[transition-state theory on HSE06-D3(BJ)//r2SCAN+rVV10 (no better than guessing on published processes)] Si(110) with one H on each top Si atom versus amorphous SiO2 with 4.1 OH per nm², initial uptake of methoxo(methyl)bis(methylcyclopentadienyl)hafnium with no inhibitor, precursor at 10 Pa (remark: r2SCAN+rVV10 missed its lab check on sticking probabilities; first steps on ideal surfaces, not a film's selectivity; one patch of a glass that a learned potential made; the reference surface relaxed to a lower form; the slab has a lower form; this approach missed its lab check on selectivity): log10 of the uptake rate on Si(110):H relative to that on SiO2, 150 °C = -15.7, log10 of the uptake rate on Si(110):H relative to that on SiO2, 250 °C = -13.6, log10 of the uptake rate on Si(110):H relative to that on SiO2, 350 °C = -11.4